DFT results

We ran r2SCAN ΔSCF on a Ga atom (neighbours O at 1.85, 1.86, 1.86 and 1.89 Å; nearest metal In at 2.98 Å; 3.29 Å from the defect) at an O vacancy (charge +2; the missing O was bonded to 3 In and 1 Zn; nearest metals In at 1.8 Å, Zn at 2.2 Å, In at 2.4 Å, In at 2.6 Å and Zn at 3.3 Å) in amorphous InGaZnO4 generated with a cooling rate of 270 K/ps (remark: not checked against measurements; a learned potential made the glass; includes a lasting rearrangement of the glass; without the cell's charged background, about 0.2 eV higher per unit of positive charge) and found that its ΔEB(Ga 2p) with respect to the pristine-film Ga average is 0.54 eV.